{"compound": "β-trisilicon tetranitride", "system": "Fe_Si center, charge +1, spin 5/2, about Cs symmetry, nucleus: Si with 4 N at 1.72 to 1.74 Å, 3.1 Å from the atom with the most spin, mean of 2 alike", "method": "r2SCAN on HSE06 geometries", "remark": "a state with opposed spins is lower; not HSE06's ground state", "Voronoi atomic spin population ρ [electrons]": 0.014}
{"compound": "elemental silicon", "system": "B_Si-V_Si complex, charge 0, spin 1/2, about Cs symmetry, nucleus: Si with 4 Si at 2.36 Å, 3.81 Å from the atom with the most spin", "method": "hybrid DFT (HSE06)", "Voronoi atomic spin population ρ [electrons]": 0.035, "Ns↑ − Ns↓ in the atom's PAW sphere [electrons]": 0.003, "p-orbital spin population in the atom's PAW sphere [electrons]": 0.013, "d-projected spin magnetization within the atom's PAW sphere [electrons]": 0.001}
{"compound": "InGaZnO4", "space_group": "P2/m", "system": "Li on Zn's site, Ga and Zn ordered in rows, charge 0, spin 1/2, about C1 symmetry, nucleus: Ga with 5 O at 1.87 to 2.12 Å, 1.91 Å from the atom with the most spin", "method": "PBEsol on HSE06 geometries", "Voronoi atomic spin population ρ [electrons]": -0.007}
{"compound": "4H-carborundum", "system": "Ge_Si-V_C complex, 4H polytype, charge -1, spin 1/2, on the hexagonal site of C and the hexagonal site of Si, about C1 symmetry, nucleus: Si with 3 C at 1.88 to 1.91 Å, with the most spin", "method": "PBEsol on HSE06 geometries", "Voronoi atomic spin population ρ [electrons]": 0.324}
{"compound": "alpha-quartz SiO2", "space_group": "P3221", "system": "B on Si's site next to B on Si's site, charge -1, spin 1/2, about C1 symmetry, nucleus: Si with 4 O at 1.59 to 1.63 Å, 3.42 Å from the atom with the most spin", "method": "hybrid DFT (HSE06)", "Voronoi atomic spin population ρ [electrons]": 0.000, "d-projected spin magnetization within the atom's PAW sphere [electrons]": 0.001}
{"compound": "cubic diindium trioxide", "system": "F_O-N_O complex, charge +1, spin 1/2, about C1 symmetry, nucleus: In with 5 O at 2.09 to 2.21 Å and 1 N at 2.54 Å, 2.54 Å from the atom with the most spin", "method": "DD-PBE0 on HSE06 geometries", "Voronoi atomic spin population ρ [electrons]": 0.015}
{"compound": "monoclinic HfO2", "space_group": "P21/c", "system": "N on O's site next to N on O's site, charge +1, spin 1/2, on the O site with 3 Hf at a mean 2.08 Å and the O site with 3 Hf at a mean 2.08 Å, about C1 symmetry, nucleus: Hf with 6 O at 2.06 to 2.27 Å and 1 N at 2.20 Å, 3.01 Å from the atom with the most spin", "method": "DD-PBE0 on HSE06 geometries", "Voronoi atomic spin population ρ [electrons]": 0.031}
{"compound": "gallium mononitride", "system": "Ti_Ga center, charge 0, spin 1/2, about Cs symmetry, nucleus: Ti with 4 N at 1.99 to 2.04 Å, part of the defect and with the most spin", "method": "PBEsol on HSE06 geometries", "Voronoi atomic spin population ρ [electrons]": 0.621}
{"compound": "zinc-blende InP", "space_group": "F-43m", "system": "vacancy of In, charge -1, spin 1, about C2v symmetry, nucleus: P with 4 In at 2.56 to 2.57 Å, 4.08 Å from the atom with the most spin, mean of 2 alike", "method": "r2SCAN on HSE06 geometries", "remark": "a lower, rearranged state exists; the ground state is unsure", "Voronoi atomic spin population ρ [electrons]": 0.043}
{"compound": "sinoite (disilicon dinitride oxide)", "system": "F_O-V_N complex, charge -1, spin 1/2, about C1 symmetry, nucleus: Si with 1 O at 1.66 Å, 2 N at 1.78 to 1.81 Å and 1 Si at 2.52 Å, 3.01 Å from the atom with the most spin", "method": "DD-PBE0 on HSE06 geometries", "Voronoi atomic spin population ρ [electrons]": 0.129}
{"compound": "cubic diamond (carbon)", "system": "Cl_C center, charge -1, spin 1, about C2v symmetry, nucleus: C with 3 C at 1.48 to 1.49 Å and 1 Cl at 2.08 Å, with the most spin, mean of 2 alike", "method": "r2SCAN on HSE06 geometries", "Voronoi atomic spin population ρ [electrons]": 0.544}
{"compound": "zinc-blende GaP", "space_group": "F-43m", "system": "vacancy of Ga, charge -1, spin 1, about C3v symmetry, nucleus: P with 4 Ga at 2.36 to 2.39 Å, 3.91 Å from the atom with the most spin, mean of 6 alike", "method": "PBEsol on HSE06 geometries", "Voronoi atomic spin population ρ [electrons]": 0.042}
{"compound": "hafnium zirconate", "space_group": "Pc, no. 7", "system": "C_O center, polar orthorhombic phase, Hf and Zr in alternate (001) planes, charge +1, spin 1/2, on the O site with 2 Hf and 2 Zr at a mean 2.19 Å, about C1 symmetry, nucleus: Hf with 6 O at 2.06 to 2.25 Å and 1 C at 2.36 Å, 2.36 Å from the atom with the most spin", "method": "PBEsol on HSE06 geometries", "remark": "this charge is never the stable one", "Voronoi atomic spin population ρ [electrons]": 0.055}
{"compound": "wurtzite AlN", "space_group": "P63mc", "system": "N on Al's site, charge -2, spin 1, about Cs symmetry, nucleus: Al with 4 N at 1.88 to 1.90 Å, 5.41 Å from the atom with the most spin, mean of 2 alike", "method": "PBEsol on HSE06 geometries", "Voronoi atomic spin population ρ [electrons]": 0.003}